First-principles data

formula  space group  system  functional  result
chalcopyrite BeSiAs2  I-42d  hydrogen interstitial defect  r²SCAN, against HSE06's band edges  depth of the donor charge transition level from the CBM 0.81 eV; acceptor level above the VBM 0.84 eV; deepest defect energy level (above the VBM or below the CBM, whichever is closer) 0.81 eV; formation energy of H_i⁺ at the VBM 1.35 eV
LiCuSi2B12  Pc  -  DFT (r2SCAN)  K0 180 GPa